Calculated properties

formula, case, functional, remark, ¹⁷O C_Q [MHz]
amorphous Ga-Zn oxide (Ga:Zn = 1:5), "O atom (bonded to 1 Ga and 2 Zn at 1.82 to 2.05 Å), defect-free, quenched sample 5", r²SCAN with semicore states, such values missed their lab check; a learned potential made the glass, 5.43
a-GaZnO (Ga:Zn = 5:1), "O atom (bonded to 2 Ga and 1 Zn; 3.95 Å from the defect) at interstitial H (charge -1; as H on metal; nearest metals Ga at 1.5 Å, Zn at 2.1 Å, Ga at 2.5 Å, Ga at 2.8 Å and Ga at 2.9 Å)", LAK on r²SCAN geometries, such values missed their lab check; a learned potential made the glass; usually not the lowest form at this charge, 5.37
a-InGaO (In:Ga = 3:1), "O atom (bonded to 2 In and 1 Ga at 1.91 to 2.12 Å), quenched structure 6, no defects", LAK on r²SCAN geometries, such values missed their lab check; a learned potential made the glass, 4.48
"amorphous mixed oxide of indium, gallium and zinc in the atomic proportions 2:1:2", "O atom (bonded to 1 In and 2 Zn; 2.89 Å from the defect) at an O vacancy holding one H (charge +1; as H on metal; the missing O was bonded to 2 In and 1 Zn; nearest metals In at 2.1 Å, Zn at 2.5 Å, Zn at 2.6 Å, In at 2.7 Å and Zn at 3.2 Å)", LAK on r²SCAN geometries, such values missed their lab check; a learned potential made the glass, 4.79
a-InGaO (In:Ga = 2:1), "O atom (bonded to 2 In and 1 Ga at 1.91 to 2.20 Å), quenched structure 3, no defects", LAK on r²SCAN geometries, such values missed their lab check; a learned potential made the glass, 3.72
InGaZnO4 in the amorphous phase, "O atom (bonded to 1 In, 1 Ga and 1 Zn; 2.48 Å from the defect) at interstitial H (charge -1; as H on metal; nearest metals In at 1.8 Å, In at 2.2 Å, Zn at 2.4 Å, Ga at 3.1 Å and Ga at 3.3 Å)", HSE06 on r²SCAN geometries, such values missed their lab check; a learned potential made the glass; usually not the lowest form at this charge; includes a lasting rearrangement of the glass, 5.12
"amorphous mixed oxide of indium, gallium and zinc in the atomic proportions 3:2:1", "O atom (bonded to 2 Ga and 1 Zn; 3.69 Å from the defect) at an O vacancy holding one H (charge -1; as H on metal; the missing O was bonded to 1 In, 1 Ga and 2 Zn; nearest metals Ga at 1.8 Å, Zn at 2.1 Å, In at 2.4 Å, Zn at 2.7 Å and Ga at 3.2 Å)", HSE06 on r²SCAN geometries, "such values missed their lab check; a learned potential made the glass; it may ionize in a larger cell; metals trap two of the electrons, and in HSE06 such forms are almost never as stable as charge +1", 5.63
a-InZnO (In:Zn = 1:1), "O atom (bonded to 2 In and 2 Zn; 3.94 Å from the defect) at an O vacancy (charge 0; the missing O was bonded to 3 In and 1 Zn; nearest metals Zn at 1.6 Å, In at 2.0 Å, In at 2.0 Å, In at 2.9 Å and In at 3.1 Å)", HSE06 on r²SCAN geometries, such values missed their lab check; a learned potential made the glass, 3.02
a-InGaO (In:Ga = 1:5), "O atom (bonded to 2 In and 2 Ga; 3.20 Å from the defect) at interstitial H (charge +1; as a hydroxyl; nearest metals Ga at 2.5 Å, Ga at 2.6 Å, In at 2.8 Å, Ga at 2.8 Å and Ga at 2.8 Å)", HSE06 on r²SCAN geometries, such values missed their lab check; a learned potential made the glass; includes a lasting rearrangement of the glass, 2.00
"amorphous mixed oxide of indium, gallium and zinc in the atomic proportions 1:2:1", "O atom (bonded to 2 Ga and 1 Zn; 3.48 Å from the defect) at an O vacancy holding two H (charge 0; as two H on metals; the missing O was bonded to 2 In, 1 Ga and 1 Zn; nearest metals Zn at 2.1 Å, In at 2.2 Å, Ga at 2.3 Å, In at 2.4 Å and In at 3.3 Å)", LAK on r²SCAN geometries, such values missed their lab check; a learned potential made the glass, 4.43
"amorphous mixed oxide of indium, gallium and zinc in the atomic proportions 4:1:1", "O atom (bonded to 3 In; 3.13 Å from the defect) at an O vacancy (charge +2; the missing O was bonded to 2 In and 1 Ga; nearest metals In at 2.3 Å, Ga at 2.6 Å, In at 2.8 Å, Zn at 3.0 Å and In at 3.8 Å)", HSE06 on r²SCAN geometries, such values missed their lab check; a learned potential made the glass, 4.23
"amorphous mixed oxide of indium, gallium and zinc in the atomic proportions 1:4:1", "O atom (bonded to 1 In and 2 Ga; 3.56 Å from the defect) at interstitial H (charge -1; as a hydroxyl; nearest metals Ga at 2.5 Å, Ga at 2.7 Å, In at 2.7 Å, In at 2.7 Å and Zn at 2.8 Å)", LAK on r²SCAN geometries, "such values missed their lab check; a learned potential made the glass; metals trap two of the electrons, and in HSE06 such forms are almost never as stable as charge +1; includes a lasting rearrangement of the glass", 4.05